[optB86b-vdW] MnAu2 (I4/mmm, #139), biaxially strained by +1.6% in the (001) plane: magnetic moment = 1.33 μB per atom; vs measured: unstrained MnAu2 (tetragonal, I4/mmm): saturation moment per atom = 1.16 μB (in a saturating field, field-induced ferromagnetic state, extrapolated to infinite field and 0 K, magnetization)
[WC] Pt2MnGa (Fm-3m): magnetic moment = 1.01 μB per atom
[PBE] TaFe4Ni5Al2 (P4/mmm): magnetic moment = 0.69 μB per atom
[SCAN] Ni2Pd (P-3m1, #164): magnetic moment = 0.62 μB per atom